Ag2CdSe3SnTe [Amm2, No. 38] by r²SCAN → heat of formation -0.33 eV atom⁻¹
Cd3Hg2SSe4 [R3m] by DFT-LDA (remark: doubtful: it includes the strain energy of another functional's geometry) → heat of formation -0.42 eV atom⁻¹
Mg2GaAl2 intermetallic [P2/m, No. 10] by AM05 (remark: doubtful: it includes the strain energy of another functional's geometry) → heat of formation -0.01 eV atom⁻¹
Nb2S2SeTe [Pm] by r2SCAN+rVV10 → heat of formation -1.02 eV atom⁻¹
S3Se4Sn8Te [P4/mmm, No. 123] by r²SCAN → heat of formation -0.36 eV atom⁻¹
Ru3CoPtNi intermetallic [P4mm, No. 99] by r²SCAN (remark: doubtful: it includes the strain energy of another functional's geometry) → heat of formation 0.17 eV atom⁻¹
rubidium lead bromide (Rb2PbBr4) [C2/m, No. 12] by PET-OMat-S (machine-learned potential) (remark: doubtful: it relaxed to a cell whose proportions differ from the given one's by over 8%) → heat of formation -1.54 eV atom⁻¹
Hg2S3TeZn2 [Cm, No. 8] by TM (remark: doubtful: it includes the strain energy of another functional's geometry) → heat of formation -0.34 eV atom⁻¹
AgPt3Cu2Al3 [Pmm2] by HSE (remark: doubtful: it includes the strain energy of another functional's geometry) → heat of formation -0.06 eV atom⁻¹
Pb2SeTe [Imma, No. 74] by PET-OMAD-S (machine-learned potential) → heat of formation -0.43 eV atom⁻¹
PtAgCu2 intermetallic [Pmm2, No. 25] by HSE (remark: doubtful: it includes the strain energy of another functional's geometry) → heat of formation -0.04 eV atom⁻¹
CdCu2SSiTe3 [Pc, No. 7] by GGA-PBEsol → heat of formation -0.21 eV atom⁻¹
VAu6Zn intermetallic [P4/mmm, No. 123] by DFT-LDA (remark: doubtful: it includes the strain energy of another functional's geometry) → heat of formation 0.02 eV atom⁻¹
Al3BN6Y2 [R3, No. 146] by SCAN+rVV10 (remark: doubtful: it includes the strain energy of another functional's geometry) → heat of formation -1.50 eV atom⁻¹
CaNO2Ta [P4mm, No. 99] by GGA-PBEsol → heat of formation -2.39 eV atom⁻¹
As2Ga3InN2 [Cmm2, No. 35] by GGA-PBEsol → heat of formation -0.08 eV atom⁻¹
cesium ytterbium fluoride (CsYbF3) [Pm-3m, No. 221] by SevenNet-l3i5 (machine-learned potential) → heat of formation -3.68 eV atom⁻¹
Co3Rh2PtNi2 intermetallic [Cm, No. 8] by PET-OMat-S (machine-learned potential) → heat of formation 0.02 eV atom⁻¹
Si2BiO3 [Cmcm] by TPSS (remark: doubtful: it includes the strain energy of another functional's geometry) → heat of formation -1.01 eV atom⁻¹
AgCl6FrGaK [F-43m, No. 216] by GGA-PBEsol → heat of formation -1.36 eV atom⁻¹
molybdenum platinum silicide (MoPt3Si5) [P3m1, No. 156] by r²SCAN → heat of formation -0.33 eV atom⁻¹
SnMoS4 [P2/m] by rVV10 → heat of formation -0.54 eV atom⁻¹
YTiPt2 [P4/mmm] by SCAN+rVV10 → heat of formation -1.24 eV atom⁻¹
C10H8ClP3 [P-1, No. 2] by r2SCAN+D3(BJ) → heat of formation 0.06 eV atom⁻¹